First-principles data

| Formula | Symmetry | System | experiment | Functional | Remark | Result |
|---|---|---|---|---|---|---|
| Ga₅InS₆ | P3m1, No. 156 | Sn-on-In substitution, sublattice concentration 1/4 | - | rVV10 | - | ΔE_sub 1.21 eV |
| Ni₂Co₂Fe | I4mm, No. 107 | Au-on-Ni substitution (next to 4 Fe and 8 Ni), 10% Au-doped | - | rev-vdW-DF2 | - | density of states within about 0.4 eV of the Fermi energy 1.111 states/eV per atom; spin polarization near the Fermi level -51.02 %; total magnetization of the cell 34.04 μ_B; maximum local spin moment 2.589 μ_B |
| Ta5W2 | R-3m | - | - | DFT-r2SCAN | - | density of states within about 0.2 eV of the Fermi energy 0.912 states/eV per atom |
| fluorite-type PtAl2 | Fm-3m | Sb substituting for Al, 1 in 16 | - | DFT-PBEsol | - | density of states within about 0.4 eV of the Fermi energy 0.385 states/eV per atom |
| cesium fluoroborate (CsBF₄) | Pnma, No. 62 | (0 1 0) face, 8.7 Å thick layer | - | vdW-DF3-opt1 | doubtful: it includes the strain energy of another functional's geometry | surface energy per unit area 0.23 J/m^2 |
| Co3Zn | P4/mmm | neutral Co vacancy (next to 12 Co), 32-atom cell | - | DFT-PBEsol | - | average outward relaxation of the first-neighbor shell around the defect -0.045 angstrom; greatest distance moved by any host atom 0.078 angstrom |
| MnRuNiGa | F-43m | (110) surface, 4.1 Å film | - | DFT-PBEsol | - | surface energy per unit area 2.08 J/m^2 |
| Ag₃CuY₄Se₈ | P3m1, No. 156 | - | - | MACE-MPA-0 (machine-learned potential) | - | K0 53 GPa |
| Ag₂Ba₄O | P2₁/m, No. 11 | (0 1 0) face, 11.7 Å thick layer | - | DFT-HSE06 | doubtful: it includes the strain energy of another functional's geometry | surface energy per unit area 0.36 J/m^2 |
| NiTbMg | Cmcm, No. 63 | (1 1 0) face, 10.4 Å thick layer | - | PET-OMat-S (machine-learned potential) | - | surface energy per unit area 1.09 J/m^2 |
| BiNa₂Cs | P3̄m1, No. 164 | (0001) face, 11.4 Å thick layer | - | DFT-HSE06 | - | electron affinity (EA) 1.25 eV |
| rutile vanadium(IV) oxide | P4₂/mnm, No. 136 | - | VO2 (P21/c): band gap = 0.6 eV | r2SCAN-L | - | calculated energy band gap 0.00 eV |
| WCrO4 | Cmmm | Mo substituting for W, 1 in 4 | - | DFT-HSE06 | not the ground state; doubtful: the cells may differ in a second way, such as a distortion that only some of them made, so their differences needn't come from the stated change | density of states within about 0.4 eV of the Fermi energy 0.008 states/eV per atom; total magnetization of the cell 14 μ_B |
| Bi2InS4I | C2/m | - | - | MACE-MPA-0 (machine-learned potential) | without LO-TO splitting | highest phonon wavenumber at q = 0 (without LO–TO splitting) 283 cm⁻¹ |
| TaBa₂N₃ | C2/c, No. 15 | (0 0 1) face, 19.7 Å thick layer | - | DFT-HSE06 | - | E_vac − E_VBM 4.09 eV |
| CsBa2Nb3O10 | P4/mmm | neutral Ba vacancy, 32-atom cell | - | SOGGA11 | doubtful: the moment doesn't fit the electron count, so bands are partly filled on this k-mesh | total magnetization of the cell 1.876 μ_B; maximum local spin moment 0.397 μ_B |